Simulation summary

According to r2SCAN+rVV10, Y,Si-codoped polar orthorhombic (Pca2_1) HfO$_2$ with Y on 12.5% and Si on 6.25% of the cation sites and compensating vacancies on 3.12% of the O sites (stress-free, one quasi-random Hf26Y4Si2O62 cell) (remark: not checked against measurements; the polar phase is strongly distorted) has a polycrystalline bulk modulus in the Hill approximation of 161 GPa and a VRH shear modulus of 83 GPa.
According to HSE, polar orthorhombic (Pca21) HfO$_2$ with 50% Zr on the cation sites, the dopants filling adjacent cation planes in turn, normal to the a axis (stress-free, Hf16Zr16O64 cell) (remark: not checked against measurements) has a polycrystalline bulk modulus in the Hill approximation of 216 GPa and a VRH shear modulus of 115 GPa.
At the r2SCAN+rVV10 level, monoclinic HfO$_2$, space group P21/c, doped with erbium (18.8% of cation sites) and containing 4.69% compensating oxygen vacancies (stress-free, one quasi-random Hf26Er6O61 cell) (remark: not checked against measurements) shows a polycrystalline bulk modulus in the Hill approximation of 185 GPa and a VRH shear modulus of 90 GPa.
According to r2SCAN+rVV10, t-phase Hf$_{0.5}$Zr$_{0.5}$O$_2$ (P42/nmc) with 9.38% Zn (cation-site basis) and 4.69% compensating O vacancies (O-site basis) (stress-free, one quasi-random Zr15Hf14Zn3O61 cell) (remark: not checked against measurements; the tetragonal cell is distorted, and is tetragonal only on average) has a polycrystalline bulk modulus in the Hill approximation of 202 GPa and a VRH shear modulus of 84 GPa.
According to r2SCAN+rVV10, Al,Ta-codoped polar orthorhombic ZrO$_2$ (Pca2₁) with 3.12% Al and 3.12% Ta on the cation sites (stress-free, one quasi-random Zr30AlTaO64 cell) (remark: not checked against measurements) has a polycrystalline bulk modulus in the Hill approximation of 202 GPa and a VRH shear modulus of 105 GPa.
At the GGA-PBEsol level, polar orthorhombic (Pca21) HfO2 with Sn on 12.5% of the cation sites (stress-free, one quasi-random Hf28Sn4O64 cell) (remark: not checked against measurements) shows a polycrystalline bulk modulus in the Hill approximation of 192 GPa and a VRH shear modulus of 107 GPa.
According to r2SCAN+rVV10, La,Si-codoped m-Hf$_{0.5}$Zr$_{0.5}$O$_2$ (P21/c), 12.5% La and 6.25% Si per cation site, compensating V_O on 3.12% of O sites (stress-free, one quasi-random Hf13Zr13La4Si2O62 cell) (remark: not checked against measurements) has a polycrystalline bulk modulus in the Hill approximation of 165 GPa and a VRH shear modulus of 77 GPa.
At the HSE level, Lu,Nb-codoped polar orthorhombic ZrO$_2$ (Pca2₁) with 3.12% Lu and 3.12% Nb on the cation sites (stress-free, one quasi-random Zr30LuNbO64 cell) (remark: not checked against measurements) shows a polycrystalline bulk modulus in the Hill approximation of 202 GPa and a VRH shear modulus of 107 GPa.
According to GGA-PBEsol, Ba,Nb-codoped polar orthorhombic ZrO$_2$ (Pca2₁) with 3.12% Ba and 6.25% Nb on the cation sites (stress-free, one quasi-random Zr29Nb2BaO64 cell) (remark: not checked against measurements) has a polycrystalline bulk modulus in the Hill approximation of 190 GPa and a VRH shear modulus of 95 GPa.
According to LDA, polar orthorhombic (Pca21) HfO2 with Al on 12.5% of the cation sites and compensating vacancies on 3.12% of the O sites (stress-free, one quasi-random Hf28Al4O62 cell) (remark: not checked against measurements; a more distorted form of the stress-free polar phase is lower; uncertain, as one strain is very soft) has a polycrystalline bulk modulus in the Hill approximation of 188 GPa and a VRH shear modulus of 92 GPa.
According to r2SCAN+rVV10, Zn,Mo-codoped polar orthorhombic ZrO$_2$ (Pca2₁) with 3.12% Zn and 3.12% Mo on the cation sites (stress-free, one quasi-random Zr30ZnMoO64 cell) (remark: not checked against measurements) has a polycrystalline bulk modulus in the Hill approximation of 191 GPa and a VRH shear modulus of 101 GPa.
At the LDA level, Al,Ta-codoped polar orthorhombic Hf$_{0.5}$Zr$_{0.5}$O$_2$ (Pca2₁) with 12.5% Al and 12.5% Ta on the cation sites (stress-free, one quasi-random Hf12Zr12Al4Ta4O64 cell) (remark: not checked against measurements; uncertain, as one strain is very soft) shows a polycrystalline bulk modulus in the Hill approximation of 193 GPa and a VRH shear modulus of 95 GPa.
According to r2SCAN+rVV10, tetragonal (P42/nmc) ZrO2 with Ta on 6.25% of the cation sites and N on 3.12% of the anion sites (stress-free, one quasi-random Zr30Ta2O62N2 cell) (remark: not checked against measurements) has a polycrystalline bulk modulus in the Hill approximation of 165 GPa and a VRH shear modulus of 62 GPa.
According to GGA-PBEsol, polar o-Hf$_{0.5}$Zr$_{0.5}$O$_2$ with 12.5% of the cations replaced by Sb and 3.12% of the O sites left vacant as compensation (stress-free, one quasi-random Hf14Zr14Sb4O62 cell) (remark: not checked against measurements; uncertain, as one strain is very soft) has a polycrystalline bulk modulus in the Hill approximation of 166 GPa and a VRH shear modulus of 80 GPa.
According to GGA-PBEsol, La,W-codoped polar orthorhombic ZrO$_2$ (Pca2₁) with 6.25% La and 3.12% W on the cation sites (stress-free, one quasi-random Zr29La2WO64 cell) (remark: not checked against measurements) has a polycrystalline bulk modulus in the Hill approximation of 191 GPa and a VRH shear modulus of 93 GPa.
At the r2SCAN+rVV10 level, Y,Nb-codoped polar orthorhombic HfO$_2$ (Pca2₁) with 6.25% Y and 6.25% Nb on the cation sites (stress-free, one quasi-random Hf28Y2Nb2O64 cell) (remark: not checked against measurements) shows a polycrystalline bulk modulus in the Hill approximation of 220 GPa and a VRH shear modulus of 116 GPa.